gaseous W(CO)2⁺, quartet, cation of: dicarbonyltungsten; ωB97X-D3(BJ) (remark: a ground state's spin is unsure); vibrational zero-point energy 0.434 eV; harmonic wavenumber of the lowest-frequency vibration 95 1/cm; highest harmonic frequency 2205 1/cm
Si(110) covered with hydrogen except at the reacting site, band of the antisymmetric Si-H stretch of SiH2 bonded to C and Si (one mode per cell) at the reacting site before the step SiH2CH3* → SiH* + CH4(g) (at two bonded surface atoms (Si-SiH2CH3 and Si-H)), cell area 1.3 nm²; rev-vdW-DF2; average bond length for the stretching mode 1.497 angstrom
gas-phase reaction SiBr3I → SiBr2I + Br; optB88-vdW//PBE0-D3(BJ) (remark: not checked against measurements); ΔrH(298 K) 334.4 kJ/mol
O vacancy in a stack of amorphous HfO2 and amorphous SiO2 between TiN(001) electrodes with 1.7 more O per nm², 2.1 Å from the electrode's outer plane at interface 1 (with the amorphous HfO2), at a site bonded to 2 Hf + 1 Ti, 8.6×10¹³ per cm²; GGA-PBEsol (remark: one site in one model; the defect moves or rebonds away from this site; only its sign was checked against measurements); electron barrier shift (positive for an increase in effective work function) 0.02 eV
cleavage of the PBr2–O bond in gas-phase POBr2; CCSD(T)//ωB97X-D3(BJ) (remark: not checked against measurements); D_0 4.80 eV
amorphous indium zinc oxide with an atomic In:Zn ratio of 1:1, hydroxyl's O at interstitial H (charge +1); r²SCAN with half a core hole (remark: such values missed their lab check; a learned potential made the glass; some sites aren't minima in HSE06; most sites include a lasting rearrangement of the glass); ⟨ΔE_centroid⟩ (O K-edge XAS, same atom with defect minus without, mean over 15 sites) 1.49 eV; O K-edge XANES centroid shift vs. the same atom without the defect (min of 15 sites) 1.10 eV; first-moment (centroid) shift ΔE of the O K-edge absorption versus the same atom in the defect-free host, highest of 15 sites 2.10 eV; standard deviation (1σ) of the O K-edge absorption centroid shift over 15 sites 0.27 eV; shift of the intensity-weighted mean energy of the oxygen K-edge absorption from the same atom's defect-free value, averaged across the 5 sites where the absorber is bound to 2 In and 1 Zn 1.51 eV; shift of the centroid of the O K-edge absorption (relative to the same atom without the defect, mean over the 4 sites where it's bonded to 3 In) 1.57 eV
a-In–Ga–Zn–O with cation ratio In:Ga:Zn = 2:1:2, O atom (bonded to 2 Ga and 1 Zn; 3.49 Å from the defect) at an O vacancy holding one H (charge +1; as H on metal; the missing O was bonded to 2 In and 2 Zn; nearest metals Zn at 1.8 Å, Zn at 1.9 Å, In at 2.2 Å, In at 2.6 Å and Ga at 3.4 Å); r²SCAN (remark: such values missed their lab check; a learned potential made the glass); nuclear quadrupole coupling constant C_Q of ¹⁷O 3.79 MHz; electric field gradient asymmetry parameter 0.34
gas-phase reaction Hf(OMe)4 + H2S → Hf(OMe)3(SH) + MeOH; ωB97M-V//PBE0-D3(BJ) (remark: not checked against measurements; the saddle lies below the separated products; the barrier from the reactants' complex may be much higher); one-step enthalpic barrier at 298 K, measured from the isolated reactants 14.0 kJ/mol; single-step activation free energy from separated reactants at 298 K and 1 bar 57 kJ/mol; single-step activation free energy from separated reactants at 500 K and 1 bar 85 kJ/mol; single-step activation free energy from separated reactants at 700 K and 1 bar 112 kJ/mol
SnCl3⁻ formation through loss of neutral NSi2H6 in DEA to gaseous SnCl3(NSi2H6); ωB97M-V//ωB97X-D3(BJ) (remark: not checked against measurements); 0 K thermochemical limit for the reaction -0.77 eV
monoclinic Ga2O3, Se_{O} center, 3-fold O site (2 Ga_oct neighbors), q = 0; HSE; on-site spring constant k_min of selenium in the most compliant direction 11.8 eV/Å²; on-site force constant of Se along the intermediate principal axis 14.1 eV/Å²; maximum principal value of the onsite force-constant tensor Φii of the selenium atom 23.5 eV/Å²
amorphous indium gallium oxide with an atomic In:Ga ratio of 1:1, O atom (bonded to 1 In and 2 Ga; 2.90 Å from the defect) at an O vacancy (charge +2; the missing O was bonded to 2 In and 1 Ga; nearest metals In at 2.1 Å, Ga at 2.5 Å, In at 2.6 Å, In at 3.2 Å and In at 3.3 Å); r²SCAN (remark: such values missed their lab check; a learned potential made the glass; includes a lasting rearrangement of the glass); nuclear quadrupole coupling constant C_Q of ¹⁷O 5.49 MHz; electric field gradient asymmetry parameter 0.39
a-InGaZnO4, O atom (bonded to 2 Ga and 1 Zn at 1.82 to 2.20 Å), pristine structure from quench run 6; HSE06 on r²SCAN geometries (remark: such values missed their lab check; a learned potential made the glass); nuclear quadrupole coupling constant C_Q of ¹⁷O 5.80 MHz
TaC (Fm-3m), Ru diffusion by exchange with a vacancy, substitutional on the Ta site, paired with V_Ta; PBEsol on r²SCAN geometries (remark: the same calculation in r2SCAN missed its lab check); Ea for diffusion at constant cv 4.72 eV
a-In–Ga–Zn–O with cation ratio In:Ga:Zn = 1:1:2, O atom (bonded to 4 Zn; 3.48 Å from the defect) at interstitial H (charge +1; as a hydroxyl; nearest metals Ga at 2.5 Å, Zn at 2.6 Å, Zn at 2.6 Å, Ga at 2.7 Å and In at 2.7 Å); LAK on r²SCAN geometries (remark: such values missed their lab check; a learned potential made the glass); nuclear quadrupole coupling constant C_Q of ¹⁷O -2.46 MHz
the gas-phase dissociation Ge(OAc)2⁺ → Ge(OAc)⁺ + OAc; ωB97M-V//ωB97X-D3(BJ) (remark: not checked against measurements); ΔE_diss(0 K) 2.25 eV
a-In–Ga–Zn–O with cation ratio In:Ga:Zn = 1:3:2, O atom (bonded to 2 Ga and 1 Zn at 1.85 to 1.94 Å) (the lower in coupling of 2 such), pristine structure from quench run 1; LAK on r²SCAN geometries (remark: such values missed their lab check; a learned potential made the glass); nuclear quadrupole coupling constant C_Q of ¹⁷O 5.13 MHz
gas-phase reaction InMe2(iBu) → InMe2 + iBu; a collision-limit estimate on r²SCAN-D4//PBE0-D3(BJ) (remark: not checked against measurements); log₁₀ of the upper-bound high-pressure-limit rate coefficient in s⁻¹ at 200 °C -4.9; log₁₀ of the upper-bound high-pressure-limit rate coefficient in s⁻¹ at 300 °C -0.6; log₁₀ of the upper-bound high-pressure-limit rate coefficient in s⁻¹ at 400 °C 2.5
gaseous SeBr2⁺, doublet, cation of: selenium dibromide; ωB97X-D3(BJ); harmonic vibrational frequency of mode 1 of 3 (ascending order) 122 1/cm; harmonic vibrational frequency of mode 2 of 3 (ascending order) 358 1/cm; harmonic vibrational frequency of mode 3 of 3 (ascending order) 365 1/cm
α-cristobalite SiO2(101) surface with 4.9 single silanol groups per nm², C atom (in C4H12N2Si; bonded to 3 H and N; one of 4 alike) of the adsorbed product of the step O-SiH(NMe2)2* + H → O-Si(NMe2)2* + H2 (earlier: SiH(NMe2)3 binds at O-H and loses NMe2 as HNMe2), 0.61 nm⁻² coverage; PBEsol ΔSCF on r²SCAN+rVV10 geometries (remark: its lab check passed, but had no case like this; the product may have lower forms); C 1s core-level binding energy (CLBE, from the surface's pre-adsorption vacuum level, aligned to one measured peak) 291.05 eV
paired B_Al and O_N substituents at the 180° DW on (10-10) in wz-AlN, zigzag-type IDB*, q = +1, defect coordinates (0.333, 0.667, 0) and (0.333, 0.667, -0.5) referred to the non-polar parent structure, defect coverage of one per 93 Å² of wall, planar wall displacement; r²SCAN+rVV10 (remark: not checked against measurements); intrinsic domain-wall motion barrier (no defect) for the same wall area 3.109 eV
alpha-quartz GeO2, Fe_{Ge} center, atoms exchanged with reservoirs of the pure elements; HSE (remark: a hybrid suits this metal reservoir poorly; not checked against measurements); ΔHf (EF = E_VBM + Eg/2) 2.00 eV; favoured charge state with the Fermi energy at the middle of the band gap -1 e; E_f(q = +1, EF = E_VBM) 1.39 eV; E_f(q = 0, EF = E_VBM) 2.47 eV; E_f(q = -1, EF = E_VBM) 4.92 eV
α-Al2O3, O_{i} center, most stable configuration of each charge state; r²SCAN (remark: the supercell may bias an open shell's anisotropy; not checked against measurements); P_min (q = +1, EF at VBM), lowest principal value of the elastic dipole tensor Pij (P > 0 for expansion) 8.9 eV; middle principal elastic dipole moment at charge +1, Fermi level at VBM (sign convention: positive expands the crystal) 12.0 eV; maximum eigenvalue of the elastic dipole tensor Pij for q = +1 and EF = E_VBM (positive = expansive) 26.9 eV
hydroxylated monoclinic ZrO2(-111), with 4.5 bridging OH per nm², bis(ethylcyclopentadienyl)ruthenium adsorbed on a full inhibitor layer of trimethoxy(propyl)silane (bound by Si(nPr)(OMe)3 + H* → SiC5H13O2* + CH4O; 2.3 per nm²), less one molecule per cell,, 1.33 nm² cell; transition-state theory on ωB97M-V//r²SCAN+rVV10 (remark: not checked against measurements; with estimated vibrations); activation energy of non-dissociative desorption at 250 °C (Arrhenius) 1.28 eV; common logarithm of k_des in s⁻¹ for the molecularly adsorbed species leaving intact at 150 °C 3.0; common logarithm of k_des in s⁻¹ for the molecularly adsorbed species leaving intact at 250 °C 5.9; common logarithm of k_des in s⁻¹ for the molecularly adsorbed species leaving intact at 350 °C 7.9
gas-phase dissociative ionization e⁻ + Ru(allyl)(CO)2 → Ru(CO)2⁺ + allyl + 2 e⁻; r²SCAN-D4//ωB97X-D3(BJ) (remark: not checked against measurements); 0 K thermochemical limit for the reaction 10.63 eV
gaseous MoCl2Br3, name: tribromodichloromolybdenum; ωB97M-V without VV10//ωB97X-D3(BJ) (remark: not checked against measurements); isotropic static electronic polarizability 21.6 Å3
Si-doped tetragonal HfO2 (P42/nmc) with 3.12% of the cation sites substituted, relaxed lattice parameters and positions (zero stress), one Hf31SiO64 SQS, no configurational averaging; r²SCAN (remark: not checked against measurements; the tetragonal cell is distorted, and is tetragonal only on average; the cell is held, and may deform if free); orientationally averaged ε∞ 4.58
B-substituted wurtzite AlN (16.7% cation-site substitution), (0001) film, +2% biaxial strain, one Al40B8N48 SQS; r²SCAN+rVV10 (remark: not checked against measurements); a lattice parameter 3.079 angstrom; c 4.784 angstrom
amorphous In-Ga-Zn oxide (In:Ga:Zn = 5:1:3), O atom (bonded to 2 In and 1 Ga; 3.34 Å from the defect) at an O vacancy (charge 0; the missing O was bonded to 2 In and 2 Zn; nearest metals In at 1.4 Å, Zn at 1.8 Å, Zn at 2.6 Å, In at 2.6 Å and Zn at 3.1 Å); r²SCAN (remark: not checked against measurements; a learned potential made the glass; with the core hole its sign may differ); initial-state ΔBE(O 1s) vs. the O mean in the defect-free film 0.11 eV; O 1s binding energy shift in the initial-state approximation, relative to the same atom without the defect -0.05 eV
HfZrO4 (Pc), Ti on Hf's site, polar orthorhombic phase, Hf and Zr in alternate (001) planes, charge +2, spin 1, about C1 symmetry, nucleus: Ti with 7 O at 1.90 to 2.21 Å, part of the defect, 2.21 Å from the atom with the most spin; DD-PBE0 on HSE06 geometries (remark: transition-metal guests' couplings missed their lab check; a lower, rearranged state exists; the orbital term is left out, and may be large); dipolar hyperfine constant T for ⁴⁷Ti (A∥ = a_iso + 2T) 0.10 MHz
gaseous Ca(OAc)2; PBE0-D3(BJ); dipole moment 0.09 D; HOMO eigenvalue -8.15 eV; calculated ΔE_HOMO-LUMO 7.44 eV; zero point energy 267.6 kJ/mol; S°_298 445 J/(mol K); harmonic frequency of the strongest IR band 1583 1/cm
amorphous HfO2 on amorphous SiO2, Hf atom (bonded to 1 H at 1.93 Å and 6 O at 1.96 to 2.42 Å; bonded to the added H; 1.4 Å into the amorphous HfO2 from the interface) at interstitial H (charge -1; 3.0 Å into the amorphous HfO2 from the interface) in a stack; HSE06 ΔSCF (remark: atoms' shifts narrowly missed their lab check; one small model of the interface; the frozen core made Hf's shifts 21% too large in test molecules); Hf 4f binding energy shift with respect to the same atom without the defect -0.68 eV
the aqueous cleavage of the In-N bond of InCl2(H2O)-NH2 (a cluster model of InN) by acid hydrolysis with H3O⁺, 3 further explicit waters, etchant at 1 mol/L, hydrolysis; r²SCAN-D4/SMD//B3LYP-D4 (remark: this method missed its lab check; includes the metal's uptake of water; the metal may hold too few waters); ΔG of the reactant complex vs. separated reactants (25 °C) -37.2 kJ/mol; Gibbs energy of the transition state relative to the separated reactants (In-N breaks and H transfer, 25 °C) 22.8 kJ/mol; relative free energy of the product complex (PC) at 25 °C, with the sum of the isolated reactants set to zero -17.4 kJ/mol